First-principles data

CaAl2Te4 (space group Cccm); r²SCAN+rVV10; theoretical E_g (direct) 1.93 eV; theoretical electronic band gap E_g with SOC included 1.64 eV